rhombohedral AlSiTe [R-3m], two-dimensional crystal, number of layers: 2 by EV93 → ionisation energy 4.38 eV
monoclinic AgAsO3 (110) [C2/m], 12.2 Å thick by HISS → ionisation energy 7.78 eV
orthorhombic BaAg2HfSe4 (001) [I222], 12.7 Å thick by optB88-vdW → ionisation energy 5.30 eV
trigonal Al4N2PAs (11-20) [P3m1], 3.5 Å thick by DFT (r2SCAN) → ionisation energy 5.88 eV
NaBTiO4 [I-4], (100) surface, 12.3 Å film by BLYP → ionisation energy 4.64 eV
trigonal InAl3N2P2 (11-20) [P3m1], 8.8 Å thick by DFT (PBEsol) → ionisation energy 4.74 eV
orthorhombic Cd3S2Te (010) [Fdd2], 6.4 Å thick by HISS+SOC → ionisation energy 6.48 eV
monoclinic ZrPt4S5Se5 [Cm], two-dimensional crystal, number of layers: 2 by r2SCAN+D3(BJ) (remark: doubtful) → ionisation energy 5.76 eV